ZrSnTe (No. 129) | PBEsol with spin–orbit coupling | ρ_a(300 K) 26 μΩ·cm | resistivity parallel to c at 300 K 170 μΩ·cm
ZrPtAl (No. 189) | r²SCAN | ρ_a(300 K) 110 μΩ·cm | resistivity parallel to c at 300 K 32 μΩ·cm
Y₃GaSi₃ (No. 44) | r²SCAN | ρ_a(300 K) 18 μΩ·cm | electrical resistivity along the b axis at 300 K 54 μΩ·cm | resistivity parallel to c at 300 K 47 μΩ·cm
Ta₄C₃ (No. 160) | r²SCAN | ρ_a(300 K) 58 μΩ·cm | resistivity parallel to c at 300 K 84 μΩ·cm [experimental value: TaC0.75 (alloy, γ, Fm-3m): resistivity 110.8 μΩ cm]
Hf₄AlC₂S (No. 187) | PBEsol with spin–orbit coupling | ρ_a(300 K) 18 μΩ·cm | resistivity parallel to c at 300 K 35 μΩ·cm
Sc₂MgIr₄In (No. 123) | r²SCAN | ρ_a(300 K) 5.6 μΩ·cm | resistivity parallel to c at 300 K 5.8 μΩ·cm
Nb₂CTeS (No. 156) | PBEsol with spin–orbit coupling | ρ_a(300 K) 74 μΩ·cm | resistivity parallel to c at 300 K 380 μΩ·cm
YHfPd₄Al₂ (No. 187) | PBEsol with spin–orbit coupling | ρ_a(300 K) 17 μΩ·cm | resistivity parallel to c at 300 K 38 μΩ·cm
LaPt₅ (No. 191) | PBEsol with spin–orbit coupling | ρ_a(300 K) 45 μΩ·cm | resistivity parallel to c at 300 K 19 μΩ·cm
Ba₃Mg₃In₈ (No. 71) | r²SCAN | ρ_a(300 K) 38 μΩ·cm | electrical resistivity along the b axis at 300 K 60 μΩ·cm | resistivity parallel to c at 300 K 29 μΩ·cm
LaAuGe (No. 186) | r²SCAN | ρ_a(300 K) 83 μΩ·cm | resistivity parallel to c at 300 K 320 μΩ·cm
Li₄Ba (No. 194) | r²SCAN | ρ_a(300 K) 59 μΩ·cm | resistivity parallel to c at 300 K 38 μΩ·cm
HfTiN₂ (No. 141) | PBEsol with spin–orbit coupling | ρ_a(300 K) 20 μΩ·cm | resistivity parallel to c at 300 K 24 μΩ·cm
Hf₂GaC (No. 194) | r²SCAN | ρ_a(300 K) 14 μΩ·cm | resistivity parallel to c at 300 K 74 μΩ·cm
HfCu₂P₂ (No. 164) | r²SCAN | ρ_a(300 K) 29 μΩ·cm | resistivity parallel to c at 300 K 19 μΩ·cm
Fe₃Co₄Al (No. 123) | GGA-PBEsol | ρ_a(300 K) 4.4 μΩ·cm | resistivity parallel to c at 300 K 4.2 μΩ·cm